First-principles data

With PBEsol, we obtain for Pb₄Al₂TaNbO₁₂ (space group I4/mmm, no. 139) (in the Ba₄Al₂TaNbO₁₂ lattice) a computed smallest direct gap of 1.358 eV. With HSE06@PBE, we obtain for LuGa₂AlS₆ (space group R3, no. 146) (biaxially strained by +1.5% in the (0001) plane) a computed smallest direct gap of 2.045 eV.